We ran DFT-PBEsol on a Ge substitutional on Bi (site 2 of 3) in a sheet of In$_2$SbBi (1 in every 6 substituted) and found that its energy of substitution is 0.69 eV.
When a P substitutional on C in ZrHfC$_2$ (R-3m) (1 in every 14 substituted) is calculated with DFT-PBEsol (remark: doubtful), the energy of substitution is 0.16 eV.
When a Li substitutional on Zn (site 2 of 4) in Zn$_4$MgSSe$_4$ (R3m) (1 in every 12 substituted) is calculated with DFT-PBEsol, the energy of substitution is 0.20 eV.
When a Ge substitutional on Si in ZnSiSb$_2$ (R3m) (1 in every 13 substituted) is calculated with PET-MAD-S 1.6 (machine-learned potential), the energy of substitution is -0.23 eV.
We ran DFT-PBEsol on Si substituting for Sb (site 1 of 2) in GaAl4As3Sb2 (Cm) (1 in 6) and found that its energy of substitution is 0.72 eV.
When a Bi substitutional on Se (next to 3 Ta) in WTaSe$_2$Te$_2$ (P3m1) (+2% biaxial strain in the (0001) plane, 1/8 doping) is calculated with MACE-MPA-0 (machine-learned potential) (remark: doubtful: it includes the strain energy of another functional's geometry), the energy of substitution is 2.07 eV.
We ran revPBE on W substituting for In (site 3 of 3) in In3GaO6 (R3) (1 in 12) (remark: doubtful: it includes the strain energy of another functional's geometry) and found that its energy of substitution is 0.92 eV.
We ran DFT-PBE on a Sb substitutional on Si (next to 3 Ge and 1 Si) in Ge$_2$Si$_3$ (P-1) (1 in every 18 substituted) (remark: doubtful: it includes the strain energy of another functional's geometry) and found that its energy of substitution is 1.00 eV.